DFT results

compound & space group & method & remark & alloy formation enthalpy from the C2/c parent compounds Sr₂N₂H and Ca₂N₂H [meV atom⁻¹] \\
\hline
Sr₃CaN₄H₂ & No. 1 & r²SCAN+SOC & doubtful: it includes the strain energy of another functional's geometry & 6.262 \\